intermetallic TiWNiCu (P4mm, No. 99)
functional: PBEsol
isotropic shear modulus μ (Hill approximation): 77.94 GPa
Young's modulus (Voigt–Reuss–Hill average): 207.5 GPa
elastic constant C<sub>11</sub>: 320.6 GPa
elastic constant C<sub>12</sub>: 145.5 GPa
elastic constant C<sub>13</sub>: 156.3 GPa
elastic constant C<sub>33</sub>: 290.1 GPa

intermetallic Y<sub>2</sub>Cu<sub>6</sub>Al (P-3m1, No. 164)
functional: PET-OMat-S (machine-learned potential)
isotropic shear modulus μ (Hill approximation): 22.10 GPa
Young's modulus (Voigt–Reuss–Hill average): 61.50 GPa
elastic constant C<sub>11</sub>: 121.2 GPa
elastic constant C<sub>12</sub>: 69.96 GPa
elastic constant C<sub>13</sub>: 86.39 GPa
elastic constant C<sub>33</sub>: 129.1 GPa